{"formula": "Ni2Al3", "sg": "P-3m1", "case": "Ir impurity, element-rich limits at μi = μi(pure element) or where a vacancy formation energy reaches zero, other compounds neglected", "xc": "r2SCAN", "remark": "this method missed its lab check", "equilibrium activation energy Q for diffusion via Ni vacancies in the Ni-rich limit, measured from its lowest-energy site [eV]": 5.19, "Al-rich equilibrium activation enthalpy of diffusion via V_Ni, with its most stable site as the zero of energy [eV]": 3.59}
{"formula": "amorphous In-Ga-Zn oxide (In:Ga:Zn = 2:1:2)", "case": "Zn atom (bonded to 4 O; 2.40 Å from the defect) at interstitial H (charge +1; as a hydroxyl; nearest metals Zn at 2.4 Å, Zn at 2.5 Å, Zn at 2.5 Å, In at 2.6 Å and In at 3.0 Å)", "xc": "r2SCAN", "remark": "such values missed their lab check; a learned potential made the glass; includes a lasting rearrangement of the glass", "nuclear quadrupole coupling constant C_Q of ⁶⁷Zn [MHz]": 20.5, "electric-field-gradient (EFG) asymmetry η": 0.29}
{"formula": "diamond-cubic Ge", "sg": "Fd-3m", "case": "S(Ge)-V(Ge), net magnetization 0 μB (q = 0), 1 μB (q = -1)", "xc": "DD-r2SCAN", "remark": "the spin is unsure; depends on the cell's size; such values missed their lab check", "relaxation energy in charge state 0, from the equilibrium geometry of charge state -1 [eV]": 0.03, "Huang–Rhys factor for lattice relaxation after the charge-state change -1 → 0, evaluated in charge state 0": 3.5, "energy of the effective phonon mode at charge 0, 1D configuration coordinate for the 0/-1 transition [meV]": 9, "relaxation energy in charge state -1, from the equilibrium geometry of charge state 0 [eV]": 0.05, "Huang–Rhys factor for lattice relaxation after the charge-state change 0 → -1, evaluated in charge state -1": 4.8, "energy of the effective phonon mode at charge -1, 1D configuration coordinate for the 0/-1 transition [meV]": 10}
{"formula": "indium zinc oxide (amorphous, 1 In per 5 Zn)", "case": "H atom (neighbours Zn at 1.66 Å (which has 3 O), Zn at 1.67 Å (3 O); nearest O at 2.73 and 2.73 Å) at an O vacancy holding two H (charge 0; as two H on metals; the missing O was bonded to 4 Zn; nearest metals Zn at 1.9 Å, Zn at 1.9 Å, Zn at 2.3 Å, Zn at 2.4 Å and Zn at 3.1 Å)", "xc": "HSE06 on r2SCAN geometries", "remark": "such values missed their lab check, which had only other elements; a learned potential made the glass", "²H C_Q [MHz]": 0.051, "electric-field-gradient (EFG) asymmetry η": 0.88}